DFT results

formula & symmetry & system & method & remark & formation energy [eV] \\
\hline
BaIrRhP2 & I-4m2 & neutral Ir-on-Rh antisite, 25-atom cell, from the pure elements & PET-MAD-S 1.6 (machine-learned potential) & - & 0.34 \\
Ti4N2PSb & P-6m2 & neutral titanium on the antimony site, 32-atom cell, chemical potentials of the pure elements & LAK & doubtful: it includes the strain energy of another functional's geometry & 0.00 \\
Hf2NbCr2C5 & R3m & neutral niobium on the hafnium site (site 1 of 2), 40-atom cell, chemical potentials of the pure elements & SevenNet-l3i5 (machine-learned potential) & - & 0.65 \\
Ag3Cu2 & R-3m & neutral Cu vacancy, 35-atom cell, Ag-rich & DFT (r2SCAN) & - & 1.10 \\
LiNi2IO6 & R3 & neutral nickel on the iodine site, 40-atom cell, chemical potentials of the pure elements & hybrid DFT (HSE06) & doubtful: it includes the strain energy of another functional's geometry & 2.19 \\
PbCdSn2Se4 & P2/m & neutral Sn-on-Cd antisite, 32-atom cell, from the pure elements & PET-OMat-S (machine-learned potential) & - & -0.02 \\
La2Ir4ZnGe3 & P-4m2 & neutral iridium-site vacancy (site 1 of 3), 30-atom cell, chemical potentials of the pure elements & vdW-DF-C09 & doubtful: it includes the strain energy of another functional's geometry & 1.49 \\
Ca2Pt4GaSi3 & P-4m2 & neutral platinum on the silicon site (5-fold site), 40-atom cell, chemical potentials of the pure elements & r2SCAN+SOC & doubtful: it includes the strain energy of another functional's geometry & 1.28 \\
TaC (tantalum(IV) carbide) & I4/mmm & neutral tantalum-site vacancy, in-plane strain: -1.6% biaxial, plane: (001), cell size: 32 atoms, μ_C at the C-rich limit & DFT (PBEsol) & - & 3.03 \\
Y6PtIn2 & P-62m & neutral interstitial oxygen atom, 27-atom cell, chemical potentials of the pure elements & DFT-LDA & doubtful: it includes the strain energy of another functional's geometry & -6.60 \\
Ga5N4P & R3m & neutral gallium-site vacancy (site 2 of 5), 30-atom cell, chemical potentials of the pure elements & DFT-LDA & doubtful: it includes the strain energy of another functional's geometry & 5.99 \\
GaAl2N3 & I-4m2 & neutral Ga-on-N antisite (next to 2 Al and 2 Ga), 54-atom cell, from the pure elements & DFT-LDA & doubtful: it includes the strain energy of another functional's geometry & 9.00 \\
V4C3 & Cmmm & neutral C vacancy (site 1 of 2), 28-atom cell, V-rich & DFT (PBEsol) & - & 0.87 \\
In5Al3Sb8 & Cm & neutral Sb vacancy (site 5 of 8), 48-atom cell, from the pure elements & DFT (r2SCAN) & doubtful & 2.63 \\
AgZn4In & F-43m & neutral indium-site vacancy, 24-atom cell, chemical potentials of the pure elements & OFR2 & doubtful: it includes the strain energy of another functional's geometry & -0.03 \\
TaNb7AsP7 & P2 & neutral niobium-site vacancy (site 1 of 5), 32-atom cell, chemical potentials of the pure elements & hybrid DFT (HSE06) & doubtful: it includes the strain energy of another functional's geometry & 5.33 \\